Within HSE06, monoclinic mercury titanate [C2/m] is found to have a calculated direct band gap of 3.65 eV and a calculated band gap with SOC of 3.28 eV. Within r2SCAN, orthorhombic ScW₂B₄ [Immm] is found to have a heat of formation of -0.66 eV/atom. trigonal TlGeAsO₆ [P3̄1c] was studied in G0W0@r2SCAN, where its calculated E_g^G₀W₀ equals 2.75 eV. Within r2SCAN, trigonal KSrCaNF₂ [P3m1] is found to have a heat of formation of -2.40 eV/atom. Bi11Te10Se4Cl6 [R-3m] was studied in r2SCAN+rVV10, where its shear modulus equals 12 GPa and its elastic modulus equals 32 GPa. Within HSE06, tetragonal CuMgTeI [P4̄2₁m] is found to have an average volume per atom of 31.3 Å^3/atom. Within r2SCAN, an AlB2-type zirconium diboride(101̄2) slab is found to have a surface energy σ of 3.54 J/m². monoclinic K₂SbOF₅ [Cm] was studied in r2SCAN+rVV10, where its bulk modulus K equals 35 GPa. triclinic Mg₂FeRu₃Os₂Si₈ [P1̄] was studied in r2SCAN+rVV10, where its heat of formation equals -0.50 eV/atom. Within r2SCAN+rVV10, orthorhombic SrCaNCl [Imma] is found to have a shear modulus of 43 GPa and an elastic modulus of 106 GPa. trigonal Pm₈Al₃N₆ [P3̄m1] was studied in r2SCAN, where its average volume per atom equals 18.6 Å^3/atom. triclinic CaMg₁₅Ge₁₆AsN₃₁ [P1] was studied in r2SCAN, where its signed distance to the hull of all other phases (positive above) equals 65 meV atom⁻¹. tetragonal LiZnGaAs₂ [P4̄m2] was studied in r2SCAN+rVV10, where its E_b (hydrogenic donor) equals 3.5 meV, its donor Bohr radius equals 129.0 Å and its effective static dielectric constant seen by a point charge equals 16.0. monoclinic OsSbSe [P2₁/c] was studied in HSE06, where its calculated direct band gap equals 1.94 eV. The (111) surface of AgCu9Be5Si5Te20 [I-4] was studied in r2SCAN+rVV10 (remark: may be polar), where its surface energy σ equals 0.61 J/m². monoclinic Na₂ZnSnO₄ [Pc] was studied in r2SCAN, where its theoretical density equals 4.22 g/cm³, its signed distance to the hull of all other phases (positive above) equals 122 meV atom⁻¹ and its cohesive energy equals 4.00 eV/atom. monoclinic Na₃Sb₃O₆(AsO₄)₂ [P2₁/c] was studied in r2SCAN, where its average volume per atom equals 12.8 Å^3/atom. Within r2SCAN+rVV10, monoclinic Bi₂MoO₅Cl₂ [C2/m] is found to have a theoretical density of 6.55 g/cm³, a signed distance to the hull of all other phases (positive above) of 72 meV atom⁻¹ and a cohesive energy of 4.46 eV/atom. Within DD-r2SCANH with spin-orbit coupling, monoclinic Sr₂Ca₃Si₂N₆ [C2/c] is found to have an excess of the smallest direct bandgap over the fundamental bandgap at the DD-r2SCANH level of 0.26 eV. Within r2SCAN, LuHf2ZrC2N2 [Pmma] is found to have a heat of formation of -1.56 eV/atom. cubic NaLaRuH₆ [F4̄3m] was studied in r2SCAN, where its theoretical density equals 4.61 g/cm³, its signed distance to the hull of all other phases (positive above) equals -121 meV atom⁻¹ and its cohesive energy equals 3.41 eV/atom. Within r2SCAN+U, monoclinic SrCa₃Mn₈O₁₆ [Pm] is found to have a shear modulus of 75 GPa and an elastic modulus of 187 GPa. a tetragonal Ac₂NTe(100) slab [P4/nmm] was studied in PBEsol, where its vacuum work function equals 2.59 eV. Within r2SCAN, orthorhombic praseodymium gallate is found to have a heat of formation of -2.90 eV/atom.